Simulation summary

V_O with added N near the a-SiO2/a-InGaZnO4 interface, 6.3 Å deep in a-InGaZnO4, measured from interface 2 by TASK (remark: one site in one model; a metastable level in HSE06; the glass itself may hold the carrier; includes a wider rearrangement of the stack; the same calculation in HSE06 missed its lab check) → Et − Ev (+2/+1), a-InGaZnO4 1.59 eV